First-principles data

a Si dangling bond (backed by two C and one N) near the interface of nitrided SiO2 on 4H-SiC(11-20), 0.6 Å into the 4H-SiC from interface 1, total charge 0, reaction: Si• + HCl → Si-Cl + H by HISS (remark: one path at one site in one model; the start is hardly a minimum; the reactants have a lower arrangement; not checked against measurements) => IS energy referenced to the separated reactants, neutral dangling bond and gas-phase HCl 0.92 eV
Si0.75Ge0.25(001)/SiO2 interface with Si0.75Ge0.25 pseudomorphically strained to Si, Si dangling bond (backed by two Si and one Ge, a model of the Pb1 centre) near the interface, 1.0 Å into the Si0.75Ge0.25 from interface 1, total charge 0, reaction: Si• + HCl → Si-Cl + H by r²SCAN+rVV10 (remark: one path at one site in one model; not checked against measurements) => IS energy referenced to the separated reactants, neutral dangling bond and gas-phase HCl -0.29 eV, FS energy referenced to the separated reactants, neutral dangling bond and gas-phase HCl 1.02 eV, total-energy change from separated reactants to separated products 1.18 eV